Computed values

AlF3 (aluminum fluoride) (space group Im-3, cubic) was studied in r2SCAN, where its highest longitudinal-optic (LO) polar mode frequency equals 807 cm-1.